Calculated properties

According to DFT-LDA, a (10-10)-oriented surface of HfPdIn intermetallic (P-62m) (19.7 Å thick layer) has a density of states within about 0.2 eV of the Fermi level of 0.612 states/eV per atom.
At the DFT (PBEsol) level, the (10-10) surface of Sc3ZnGa3Ge2 (P-62m) (5.9 Å film) shows a density of states within about 0.2 eV of the Fermi level of 0.404 states/eV per atom.
At the HSE06 hybrid DFT level, a (101)-oriented surface of Sc$_{3}$PdGa$_{2}$ intermetallic (P4/mmm) (9.4 Å thick layer) shows a density of states within about 0.2 eV of the Fermi level of 0.486 states/eV per atom.
At the HSE12s level, a (100)-oriented surface of NbFe$_{4}$B$_{2}$ (niobium iron boride) (Cmmm) (8.4 Å thick layer) shows a density of states within about 0.2 eV of the Fermi level of 0.308 states/eV per atom, a spin polarisation near the Fermi level of 5.74 % and a largest spin moment on one atom of 3.388 μB.
At the DFT (PBEsol) level, a (100)-oriented surface of Sr$_{2}$Ag$_{2}$Ga intermetallic (C2/c) (20.0 Å thick layer) shows a density of states within about 0.2 eV of the Fermi level of 0.608 states/eV per atom.
According to MS-PBEl, Nb$_{4}$Mo$_{3}$Ru$_{2}$ intermetallic (P-3m1) has a density of states within about 0.2 eV of the Fermi level of 0.639 states/eV per atom.
According to r2SCAN meta-GGA, a (11-20)-oriented surface of SrPtGa intermetallic (P-6m2) (6.5 Å thick layer) (remark: doubtful) has a density of states within about 0.2 eV of the Fermi level of 0.535 states/eV per atom.
According to DFT (PBEsol), LaRuAsO (P4/nmm) has a density of states within about 0.2 eV of the Fermi level of 0.270 states/eV per atom.
According to BEEF-vdW, a (010)-oriented surface of Mg$_{2}$YAu intermetallic (Cmcm) (15.2 Å thick layer) has a density of states within about 0.2 eV of the Fermi level of 0.630 states/eV per atom.
According to r2SCAN meta-GGA, a (001)-oriented surface of Eu$_{5}$Pd$_{2}$ intermetallic (C2/c) (7.6 Å thick layer) has a density of states within about 0.2 eV of the Fermi level of 1.231 states/eV per atom, a spin polarisation near the Fermi level of 45.29 % and a largest spin moment on one atom of 6.664 μB.
According to DFT (PBEsol), Rh3Pt (P4/mmm) has a density of states within about 0.2 eV of the Fermi level of 1.354 states/eV per atom and a mean Fermi velocity of 4.039 10⁵ m/s.
According to DFT (PBEsol), a (110)-oriented surface of LaZnSi (lanthanum zinc silicide) (I4$_{1}$md) (6.0 Å thick layer) has a density of states within about 0.2 eV of the Fermi level of 0.656 states/eV per atom.